DFT results

formula & case & method & remark & result \\
\hline
N DB (backed by 2 Si) near the Si(001)/nitrided SiO$_2$ interface & 1.9 Å into the amorphous SiO2 from interface 2, total charge -1, reaction: N-H + H in a bond of the channel → bare N + H2 & HISS & one path at one site in one model; the bonds that change differ from those named; not checked against measurements & energy of the initial state relative to the neutral dangling bond alone, H2 in the gas and an electron at the conduction edge of Si -1.54 eV; energy of the transition state relative to the neutral dangling bond alone, H2 in the gas and an electron at the conduction edge of Si -0.21 eV; energy of the final state relative to the neutral dangling bond alone, H2 in the gas and an electron at the conduction edge of Si -0.43 eV \\
near-interface trivalent silicon (two Si back bonds, one O back bond), HfO$_2$/SiO$_2$ bilayer on Si(001) & 0.5 Å into the Si from interface 4, the lower (001) face of Si against SiO2, total charge -1, reaction: Si-H + H in a bond of the channel → bare Si + H2 & r²SCAN & one path at one site in one model; the bonds that change differ from those named; the same calculation in HSE06 missed its lab check & energy of the initial state relative to the neutral dangling bond alone, H2 in the gas and an electron at the conduction edge of Si -0.70 eV; energy of the transition state relative to the neutral dangling bond alone, H2 in the gas and an electron at the conduction edge of Si 0.71 eV \\